Computed values

compound; symmetry; case; functional; average volume per atom [A^3/atom]
Sn3SiC4; P-43m; -2.4% biaxial strain parallel to (001); PET-OMat-S (machine-learned potential); 14
GdLaAg4Sn4; P4mm; +2% biaxial strain parallel to (110); SevenNet-0 (machine-learned potential); 25